First-principles data

L12 Pt3Sn [Pm-3m], -2.25% biaxial strain in the (110) plane | GGA-PBE | density of states within about 0.2 eV of the Fermi energy 0.300 states/eV per atom | avg. Fermi velocity vF 3.189 10⁵ m/s | strain energy per atom 13.39 meV atom⁻¹ | ⟨σ∥⟩ (tension positive) -5.449 GPa
MoNi4 [I4/m] | DFT-LDA | density of states within about 0.2 eV of the Fermi energy 1.013 states/eV per atom